DFT results

According to RPBE//rev-vdW-DF2, the reaction CH3NC(CH3)NC* + O* → CH2NC(CH3)NC* + OH* on Rh(111) (remark: not checked against measurements) has an energy of reaction with all species adsorbed separately of 0.28 eV.
According to rev-vdW-DF2, H–Si bond scission in adsorbed SiH to give adatoms on oxygen-precovered Mo(110) (10.7 O atoms/nm²) (1.12 nm² cell) (remark: not checked against measurements; the layer rearranges into a lower form than its reference; the layer has a lower arrangement that the search missed) has an energy of reaction with all species adsorbed separately of 0.10 eV.
At the rev-vdW-DF2 level, the reaction PtF* + H* → Pt* + HF* on Si-terminated PtSi(011) (axes b < a < c) (remark: this method puts whole depositions too far uphill) shows an energy of reaction with all species adsorbed separately of 0.61 eV.
According to optB88-vdW//r2SCAN+rVV10, the reaction [C5H7O2]* + Hf(NMe2)4 → NMe2* + [C5H7O2]Hf(NMe2)3* (Hf(NMe2)4 = tetrakis(dimethylamido)hafnium) at a full inhibitor layer of acetylacetone (enol) (bound by Hacac + OH* → C5H7O2* + H2O; 4.1 per nm²), less one molecule per cell, on OH-terminated a-MoO3 (4.1 OH/nm²) as a model for molybdenum native oxide (1.46 nm² cell) (remark: not checked against measurements; a product has no bond to the surface, and might desorb; one patch of a glass that a learned potential made; the inhibitor has turned some surface atoms into loose molecules, and may etch; the reference layer relaxed to a lower form) has a reaction energy from the separated reactants to the adsorbed products of -1.58 eV.
According to PBE0-D3(BJ) on r2SCAN+rVV10 geometries, the reaction Si-CH3 + H2 → Si-H + CH4 of one molecule with one Si-CH3 bond in carbon-doped oxide (SiCOH) with one CH3 per Si (amorphous Si22C22O33H66 model) (at one 1.84 Å bond picked as typical, with the attacked Si bonded to 3 O and 1 C, and the leaving C to 3 H and 1 Si at angles of 110°, 111° and 113° to the bond) (remark: the same calculation in r2SCAN+rVV10 missed its lab check on reaction energies; the glass is a bond-switching model) has an overall reaction energy from the separated molecule and glass to the reacted glass and gaseous by-product (negative if exothermic) of -0.04 eV.
According to r2SCAN+rVV10, the reaction HfCp2Me2 → Hf(C5H5)2Me* + Me* (HfCp2Me2 = bis(cyclopentadienyl)dimethylhafnium) on clean Cu(111) (0.88 nm² cell) (remark: not checked against measurements) has a reaction energy from the separated reactants to the adsorbed products of -0.95 eV.
At the r2SCAN+rVV10//rev-vdW-DF2 level, SiClN(C(CH3)(NCH(CH3)2))(CH(CH3)2)* → iPr-amd* + SiCl* on the Ni-terminated δ-Ni2Si(100) surface (axes b < a < c) (iPr-amd: N,N'-diisopropylacetamidinate) (remark: not checked against measurements) shows an energy of reaction with all species adsorbed separately of 0.39 eV.
According to r2SCAN+rVV10, the reaction N-H* + TiBr4 → N-TiBr3* + HBr on a-Si3N4 with 4.3 NH2/nm² and 4.3 NH/nm² (1.16 nm² cell) (remark: not checked against measurements; its edge-sharing tetrahedra may be unusually reactive; one patch of a glass that a learned potential made; the slab has a lower form) has an energy of the separated products relative to the separated reactants of -0.32 eV.